Calculated properties

VMoF6 (I4/mmm) by r2SCAN -> density of electronic states g(E) within roughly 0.4 eV on either side of the Fermi level 1.004 states/eV per atom, spin polarization near EF -5.46 %, largest on-site spin moment 0.396 μ_B
WMoRuCo5 (C2), -1.6% uniaxial strain along [010] by optPBE-vdW -> density of electronic states g(E) within roughly 0.4 eV on either side of the Fermi level 0.921 states/eV per atom
CrPd5Te (P4/mmm), under an applied pressure of 8 GPa by PBEsol -> density of electronic states g(E) within roughly 0.4 eV on either side of the Fermi level 0.749 states/eV per atom, largest on-site spin moment 3.153 μ_B
gamma-brass Cu9In4 by LDA -> density of electronic states g(E) within roughly 0.4 eV on either side of the Fermi level 0.190 states/eV per atom
PdPt6Sn4 (P3m1) by AM05 -> density of electronic states g(E) within roughly 0.4 eV on either side of the Fermi level 0.411 states/eV per atom
Hf3Zr2CrN6 (P2/m), +2% [100] uniaxial strain, lateral dimensions fixed by r2SCAN -> density of electronic states g(E) within roughly 0.4 eV on either side of the Fermi level 0.321 states/eV per atom, spin polarization near EF 0.48 %, largest on-site spin moment 2.476 μ_B
Ba3Sr3Ir3Al2Ga (Cm), -1.6% [010] uniaxial strain by HSE06 -> density of electronic states g(E) within roughly 0.4 eV on either side of the Fermi level 0.648 states/eV per atom, E_strained − E_unstrained 1.211 meV atom⁻¹, tension-positive uniaxial stress -0.704 GPa
FeIn2SnO6 (R-3), ↑↓↑↓ spin stacking of (10-11) planes by PBEsol -> density of electronic states g(E) within roughly 0.4 eV on either side of the Fermi level 0.405 states/eV per atom, largest on-site spin moment 3.563 μ_B, energy relative to the ferromagnetically initialized state 25.95 meV per Fe atom
1T-VTe2 (P-3m1), spins alternating (10-11) planes by MS-PBEl -> density of electronic states g(E) within roughly 0.4 eV on either side of the Fermi level 0.576 states/eV per atom, largest on-site spin moment 1.446 μ_B
TiRuSi (Pnma), -2% [010] uniaxial strain by r²SCAN+D3(BJ) (remark: doubtful: the average over energy may be far from the value at the Fermi level itself, and can even change the other way) -> density of electronic states g(E) within roughly 0.4 eV on either side of the Fermi level 0.482 states/eV per atom
MnRhPt6 (I4/mmm) by LDA -> density of electronic states g(E) within roughly 0.4 eV on either side of the Fermi level 1.166 states/eV per atom, largest on-site spin moment 3.832 μ_B
triiron boride (Fe3B) (I-42m), +1.5% biaxial strain parallel to (001) by HSE06 -> density of electronic states g(E) within roughly 0.4 eV on either side of the Fermi level 0.312 states/eV per atom, spin polarization near EF -35.40 %, largest on-site spin moment 2.928 μ_B
Hf3Ru4Ge4 (Immm), keeping the Hf3Ni4Ge4 lattice by r2SCAN -> density of electronic states g(E) within roughly 0.4 eV on either side of the Fermi level 0.518 states/eV per atom
Pt5CoCu4Bi2 (Cm) by r2SCAN -> density of electronic states g(E) within roughly 0.4 eV on either side of the Fermi level 0.415 states/eV per atom, spin polarization near EF -12.14 %, largest on-site spin moment 2.146 μ_B
Pt7Ni (Fm-3m), no spin by AM05 -> density of electronic states g(E) within roughly 0.4 eV on either side of the Fermi level 1.645 states/eV per atom, E − E(FM start) 62.33 meV per Ni atom
NbCoNiAl (P42/mmc) by PBEsol -> density of electronic states g(E) within roughly 0.4 eV on either side of the Fermi level 0.741 states/eV per atom, spin polarization near EF -9.59 %, ΔE relative to the F-43m configuration -13.93 meV atom⁻¹
Pd4CuNiIn6 (I4/mmm) by PBEsol -> density of electronic states g(E) within roughly 0.4 eV on either side of the Fermi level 0.309 states/eV per atom, polycrystalline shear modulus in the Voigt-Reuss-Hill approximation 33.77 GPa, Hill-averaged Young's modulus 93.31 GPa, elastic stiffness c11 192.0 GPa, elastic stiffness c12 75.68 GPa, elastic stiffness c13 123.1 GPa
RuCo2Ni2Si10 (R3m), -1.2% biaxial strain parallel to (0001) by PBEsol -> density of electronic states g(E) within roughly 0.4 eV on either side of the Fermi level 0.267 states/eV per atom, E_strained − E_unstrained 3.948 meV atom⁻¹, direction-averaged in-plane stress σip (positive for tension) -4.219 GPa
ScBi3Fe2O9 (C2/m) by PBEsol -> density of electronic states g(E) within roughly 0.4 eV on either side of the Fermi level 0.441 states/eV per atom, spin polarization near EF -47.86 %, largest on-site spin moment 2.442 μ_B
TaCu6Al5 (Cmmm), +2.4% biaxial strain in the (001) plane by HSE06 -> density of electronic states g(E) within roughly 0.4 eV on either side of the Fermi level 0.315 states/eV per atom, E_strained − E_unstrained 4.353 meV atom⁻¹, direction-averaged in-plane stress σip (positive for tension) 1.490 GPa
PuPd2Si2 (I4/mmm) by r2SCAN -> density of electronic states g(E) within roughly 0.4 eV on either side of the Fermi level 0.906 states/eV per atom, largest on-site spin moment 4.900 μ_B
Cr5B3 (I4/mcm), at 3 GPa by HSE06 -> density of electronic states g(E) within roughly 0.4 eV on either side of the Fermi level 0.514 states/eV per atom
Hg3Sn3Se4Te2 (C2/m), keeping the Pb3Sn3Se4Te2 lattice by r2SCAN -> density of electronic states g(E) within roughly 0.4 eV on either side of the Fermi level 0.288 states/eV per atom
Ca7Bi3O2 (I4/mmm), +1.6% biaxial strain in the (001) plane by r2SCAN -> density of electronic states g(E) within roughly 0.4 eV on either side of the Fermi level 0.421 states/eV per atom, E_strained − E_unstrained 2.702 meV atom⁻¹, direction-averaged in-plane stress σip (positive for tension) 1.005 GPa
Sc6AsP2Sb3 (C2/m) by r2SCAN -> density of electronic states g(E) within roughly 0.4 eV on either side of the Fermi level 0.197 states/eV per atom
Ba2Mg6Si2Ge (Ima2) by r2SCAN -> density of electronic states g(E) within roughly 0.4 eV on either side of the Fermi level 0.359 states/eV per atom, ΔE relative to the Amm2 configuration 0.026 meV atom⁻¹
Nb11W (Immm), at 5 GPa by PBEsol -> density of electronic states g(E) within roughly 0.4 eV on either side of the Fermi level 1.268 states/eV per atom
vanadium(IV) selenide (VSe2) (P-3m1), NSP calculation by r²SCAN+D3(BJ) -> density of electronic states g(E) within roughly 0.4 eV on either side of the Fermi level 0.643 states/eV per atom, energy relative to the ferromagnetically initialized configuration 135.7 meV per V atom
TiWS3Se (P3m1), keeping the NbWS3Se lattice by rVV10 -> density of electronic states g(E) within roughly 0.4 eV on either side of the Fermi level 0.317 states/eV per atom, polycrystalline shear modulus in the Voigt-Reuss-Hill approximation 24.47 GPa, Hill-averaged Young's modulus 62.75 GPa, elastic stiffness c11 168.7 GPa, elastic stiffness c12 48.84 GPa, elastic stiffness c13 11.06 GPa
MoMnAs (P42/mmc) by PBEsol -> density of electronic states g(E) within roughly 0.4 eV on either side of the Fermi level 0.514 states/eV per atom, ΔE relative to the F-43m configuration 189.7 meV atom⁻¹
Au7Ag2In2 (Immm) by optB88-vdW -> density of electronic states g(E) within roughly 0.4 eV on either side of the Fermi level 0.302 states/eV per atom
Sb7GaP2As6 (Pmm2), keeping the In7GaP2As6 lattice by r2SCAN -> density of electronic states g(E) within roughly 0.4 eV on either side of the Fermi level 0.358 states/eV per atom